DFT results

PBEsol, for the best-conducting or the mean polarisation gives anti-ThCr2Si2-type La<sub>2</sub>BiO<sub>2</sub> (wavelength: 633, thickness: 10) a lowest plasmon energy for the electric field along the most conductive direction or averaged over directions of 1.85 eV.

r2SCAN, for the best-conducting or the mean polarisation predicts that Ge1 Mn1 Pt1 (space group F-43m) (remark: above a zero of ε1 at 1.84 eV that is too damped to count) has a lowest plasmon energy for the electric field along the most conductive direction or averaged over directions of 15.55 eV.

r2SCAN, for the best-conducting or the mean polarisation gives Hf1 N4 Sc3 (space group Cmmm) (wavelength: 633, thickness: 10) a lowest plasmon energy for the electric field along the most conductive direction or averaged over directions of 1.86 eV and a photon energy for an interband contribution of 1 to the imaginary permittivity (light polarized along the best-conducting direction or polarization-averaged) of 0.55 eV.

r2SCAN, for the best-conducting or the mean polarisation gives F4 Nb3 O14 Rb2 W3 (space group Pmm2) a lowest plasmon energy for the electric field along the most conductive direction or averaged over directions of 1.83 eV.

r2SCAN, for the best-conducting or the mean polarisation gives Mn1 Sb3 Sn2 Te2 (space group R-3m) (remark: above a zero of ε1 at 0.64 eV that is too damped to count) a lowest plasmon energy for the electric field along the most conductive direction or averaged over directions of 15.21 eV.

r2SCAN, for the best-conducting or the mean polarisation predicts that C18 La5 Sr4 (space group C2/m) has a lowest plasmon energy for the electric field along the most conductive direction or averaged over directions of 1.96 eV.

r2SCAN, for the best-conducting or the mean polarisation gives S1 Zr6 (space group F222) (wavelength: 633, thickness: 10) a lowest plasmon energy for the electric field along the most conductive direction or averaged over directions of 17.72 eV.

r2SCAN, for the best-conducting or the mean polarisation gives BaC6F (space group P63/mmc) a lowest plasmon energy for the electric field along the most conductive direction or averaged over directions of 2.77 eV.

r2SCAN, for the best-conducting or the mean polarisation predicts that Hg1 Mg2 (space group P4/nmm) has a lowest plasmon energy for the electric field along the most conductive direction or averaged over directions of 10.50 eV.

r2SCAN, for the best-conducting or the mean polarisation predicts that Ge6 Li1 Rh3 (space group P-3m1) (remark: above a zero of ε1 at 2.46 eV that is too damped to count) has a lowest plasmon energy for the electric field along the most conductive direction or averaged over directions of 19.75 eV.

r2SCAN, for the best-conducting or the mean polarisation gives Se1 Si1 Zr1 (space group P4/nmm) (remark: above a zero of ε1 at 1.05 eV that is too damped to count) a lowest plasmon energy for the electric field along the most conductive direction or averaged over directions of 19.69 eV.

r2SCAN, for the best-conducting or the mean polarisation gives Bi1 F4 Sr3 (space group P4/mmm) a lowest plasmon energy for the electric field along the most conductive direction or averaged over directions of 2.37 eV.

r2SCAN+rVV10, for the best-conducting or the mean polarisation predicts that LiTaO2 (space group R-3m) has a lowest plasmon energy for the electric field along the most conductive direction or averaged over directions of 3.73 eV.

r2SCAN, for the best-conducting or the mean polarisation predicts that Ba2Bi3 (space group I-43d) (remark: above a zero of ε1 at 0.79 eV that is too damped to count) has a lowest plasmon energy for the electric field along the most conductive direction or averaged over directions of 9.22 eV.

r2SCAN, for the best-conducting or the mean polarisation gives Tb7P2S6 (space group Fm-3m) a lowest plasmon energy for the electric field along the most conductive direction or averaged over directions of 1.78 eV.

r2SCAN, for the best-conducting or the mean polarisation gives Bi1 O2 (space group P4<sub>2</sub>/mnm) a lowest plasmon energy for the electric field along the most conductive direction or averaged over directions of 1.54 eV.

r2SCAN, for the best-conducting or the mean polarisation gives Pt1 Sb1 Sr1 (space group P-6m2) (remark: above a zero of ε1 at 0.97 eV that is too damped to count) a lowest plasmon energy for the electric field along the most conductive direction or averaged over directions of 3.32 eV.

r2SCAN, for the best-conducting or the mean polarisation predicts that Si2Te3 (space group R-3m) (remark: above a zero of ε1 at 1.31 eV that is too damped to count) has a lowest plasmon energy for the electric field along the most conductive direction or averaged over directions of 17.51 eV.

r2SCAN, for the best-conducting or the mean polarisation predicts that Ga1 Li2 Mg1 (space group R-3m) (remark: above a zero of ε1 at 1.60 eV that is too damped to count) has a lowest plasmon energy for the electric field along the most conductive direction or averaged over directions of 11.92 eV.

r2SCAN, for the best-conducting or the mean polarisation gives Cs1 Ge2 I6 (space group Fm-3m) (remark: above a zero of ε1 at 0.92 eV that is too damped to count) a lowest plasmon energy for the electric field along the most conductive direction or averaged over directions of 12.96 eV.

r2SCAN, for the best-conducting or the mean polarisation gives F4 Mg15 N1 O14 Ti2 (space group P-3m1) a lowest plasmon energy for the electric field along the most conductive direction or averaged over directions of 1.27 eV.

PBEsol, for the best-conducting or the mean polarisation predicts that K2HfTe2Cl (space group P-3m1) (wavelength: 555, thickness: 200) has a lowest plasmon energy for the electric field along the most conductive direction or averaged over directions of 1.07 eV and a photon energy for an interband contribution of 1 to the imaginary permittivity (light polarized along the best-conducting direction or polarization-averaged) of 0.58 eV.

r2SCAN, for the best-conducting or the mean polarisation gives Ti5Ta3N9 (space group P1) (remark: above a zero of ε1 at 2.74 eV that is too damped to count) a lowest plasmon energy for the electric field along the most conductive direction or averaged over directions of 15.64 eV.